DFT results

We ran SCAN on substitutional vanadium on the Si site in Si2CN4 (No. 7) (1/8 substitution) and found that its total magnetic moment per cell is 1 μB and its maximum local spin moment is 0.957 μB.
We ran PBEsol+SOC on substitutional Co on the Cu site in 3R beta-CuCNS (doped with 25% cobalt) and found that its total magnetic moment per cell is 1.998 μB, its maximum local spin moment is 1.615 μB and its magnitude of the largest atomic orbital magnetic moment is 0.167 μB.
When substitutional Cr on the vanadium site in V2CaO6 (No. 12) (doped with 8.33% chromium) is calculated with r2SCAN meta-GGA, the total magnetic moment per cell is 1 μB and the maximum local spin moment is 0.823 μB.
When K substituting for Sr in tetragonal SrTiO3 (I4/mcm) (1 in 8) is calculated with r2SCAN+rVV10 (remark: doubtful: the moment doesn't fit the electron count, so bands are partly filled on this k-mesh), the total magnetic moment per cell is 0.567 μB and the maximum local spin moment is 0.036 μB.